First-principles data

Q: What does rev-vdW-DF2//r2SCAN+rVV10 give for the reaction Sn-O-H* + SiH3(NiPr2) → Sn-O-SiH3* + HNiPr2 (next cycle's ligand exchange; following O-H* + SnCl4 → O-SnCl3* + HCl and then O-SnCl3* + H2O → O-SnCl2(OH)* + HCl and then O-SnCl2(OH)* + H2O → O-SnCl(OH)2* + HCl and then O-SnCl(OH)2* + H2O → O-Sn(OH)3* + HCl; the grafted Sn is bonded to one O and one OH of the surface) on OH-terminated α-cristobalite SiO₂(101) with 4.9 OH nm⁻² as single silanols (1.63 nm² supercell) (remark: r2SCAN+rVV10 missed its lab check on barriers; a barrierless path may exist; the starting surface has a lower form)?
A: The activation barrier (largest rise from a minimum to a saddle) is 0.09 eV and the transition-state energy (relative to the separated reactants) is -0.66 eV.